Simulation summary

wurtzite SiGe (P63mc) by GW (G0W0@PBE) => computed minimum vertical band gap 0.943 eV
NaICl2 (R-3m) by GW (G0W0@LDA) => computed minimum vertical band gap 4.045 eV